Simulation summary

PET-MAD-S 1.6 (machine-learned potential) run on ZnSiN2 (zinc silicon nitride) [R-3m, no. 166], +2.4% uniaxial deformation along [0001] finished: mean κ_lat (T = 300 K) = 8.454 W/mK, lattice thermal conductivity perpendicular to the c axis at 300 K = 10.77 W/mK, c-axis phonon thermal conductivity κ_ph at T = 300 K = 3.824 W/mK, mean κ_lat of the monoisotopic crystal at T = 300 K = 8.554 W/mK
DD-RSH-CAM run on Sn2PtS3Se3 [Cm, no. 8], at 2 GPa finished: computed lowest direct bandgap = 1.794 eV
PET-MAD-S 1.6 (machine-learned potential) run on Sc2AgF8 [C2/m, no. 12] finished: incompressibility = 77 GPa
PBEsol run on Zr2VWCo2Si4 [C222, no. 21] finished: excess enthalpy over a mechanical mixture of I-4m2 ZrWCoSi2 and I-4m2 ZrVCoSi2 = 2.235 meV atom⁻¹, Poisson's ratio ν_H in the Hill approximation = 0.364, polycrystalline longitudinal sound velocity = 5.889 km s⁻¹, transverse sound velocity v_t of the polycrystalline aggregate = 2.722 km s⁻¹, Debye temperature from elastic constants = 373.2 K